formula  space group  case  method  remark  result  experimental value
ordered Hg0.5Mg0.25Zn0.25Se  Aem2  -  DFT-r2SCAN  doubtful  direction-averaged hole mass mh (harmonic mean) 0.204 m0  -
Ag2S2SnTe  Imm2  -  DFT-r2SCAN  -  calculated VBM–CBM gap 0.36 eV  -
Ag7F31Zr6  R-3  -0.5% uniaxial strain along [11-20]  DFT-HSE06  -  electron band mass 0.72 m0  -
HfRh3Zr2  Immm  -  DFT-r2SCAN  -  mean density of states in a window of roughly ±0.2 eV centred on EF 0.426 states/eV per atom  -
BaCa2NP  P4/mmm  -  DFT-r2SCAN  -  volumetric mass density 3.535 g cm⁻³; mean NN distance 2.655 Å; cell parameter a 4.806 Å  -
CdPb3Se4  Amm2  at 3 GPa  LDA (VWN)  -  calculated VBM–CBM gap 0.16 eV  -
Mn2N  P63/mmc  -  RPA@r2SCAN  -  formation energy per atom -0.28 eV atom⁻¹  -
AsSbY  P4/nmm  -  DFT-r2SCAN  -  volume 25.2 Å^3/atom  -
AlFePt  P63/mmc  -  DFT-HSE06  -  mean density of states in a window of roughly ±0.2 eV centred on EF 0.248 states/eV per atom; spin polarisation near the Fermi level -8.61 %; maximum site-projected spin moment 3.312 μB  -
AgAu7CuSn2  Cm  -2.25% uniaxial strain along [100], other dimensions held  PET-OMat-S (machine-learned potential)  -  total energy per atom referenced to zero strain 3.820 meV/atom; applied uniaxial stress (σ > 0 for tension) -2.941 GPa  -
Fe2Pd7  P-62m  -  DFT-r2SCAN  -  formation energy per atom -0.12 eV atom⁻¹  -
CCo3Pu  Pm-3m  -  DFT (LDA)  -  wavenumber of the lowest-lying optical phonon at the Brillouin zone centre (negative if imaginary) -41.91 cm-1  -
CdS4Sn3  R-3m  -  PET-OMAD-S (machine-learned potential)  -  formation energy per atom -0.48 eV atom⁻¹  -
6H-CSi  P63mc  -  DD-RSH-CAM  -  calculated minimum direct energy gap 4.392 eV  CSi (3C, F-43m): smallest direct gap = 6.0 eV (298 K)
Na2O3Pt  C2/m  -  DFT-r2SCAN  doubtful  direction-averaged hole mass mh (harmonic mean) 1.754 m0  -
Cs2PdF3Br  Amm2  -0.75% biaxial strain in the (001) plane  DFT-PBEsol  -  calculated minimum direct energy gap 1.572 eV  -
AlCo2Fe  P4/mmm  -  DFT-PBEsol  -  volume 11.1 Å^3/atom  -
AgAlInLiS4  I-4  -  DFT (LDA)  -  volume 20.7 Å^3/atom  -
Nb2PbSn3  Fdd2  -  r2SCAN+rVV10  -  mean density of states in a window of roughly ±0.4 eV centred on EF 0.505 states/eV per atom  -
Pt4ZnO8  R-3m  -  DFT-r2SCAN  -  volume 13.0 Å^3/atom  -
FeNi  P4/nmm  -  WC  -  calculated VBM–CBM gap 0.00 eV  -
AsIn8N2P3Sb2  C2  -  LMBJ  -  direction-averaged hole mass mh (harmonic mean) 0.104 m0  -
ScTa3  Fm-3m  -  DFT-r2SCAN  -  volume 18.9 Å^3/atom  -
CsScS2  P63/mmc  -  DFT (LDA)  -  calculated minimum direct energy gap 2.342 eV  -